{"formula": "CuHg2GaS4 (copper mercury gallium sulfide)", "sg": "No. 82", "case": "point defect V_Ga", "xc": "r²SCAN with HSE06 band edges", "remark": "further charges may be stable", "unpaired electrons (charge +3)": 0.00, "unpaired electrons (charge +2)": 1, "unpaired electrons (charge +1)": 0.00, "unpaired electrons (charge 0)": 1, "unpaired electrons (charge -1)": 0.00, "unpaired electrons (charge -3)": 0.00}
{"formula": "YGaS3 (yttrium gallium sulfide)", "sg": "No. 40", "case": "point defect F_S, on the 4b lattice site at 0.25, 0.39, 0.71", "xc": "r²SCAN+rVV10 with HSE06 band edges", "unpaired electrons (charge +1)": 0.00, "unpaired electrons (charge 0)": 1, "unpaired electrons (charge -1)": 0.00}
{"formula": "Nb3SBr7", "sg": "No. 156", "case": "point defect V_Br, 3d site at (0.5, 0.5, 0.23)", "xc": "r²SCAN+rVV10 with HSE06 band edges", "remark": "further charges may be stable", "unpaired electrons (charge +1)": 0.00, "unpaired electrons (charge -1)": 2}
{"formula": "Cu3PS4", "sg": "Pmn21", "case": "Br on S's site, site 4b at 0.24 0.67 0.62", "xc": "r²SCAN with HSE06 band edges", "unpaired electrons (charge +1)": 0.00, "unpaired electrons (charge 0)": 1, "unpaired electrons (charge -1)": 0.00}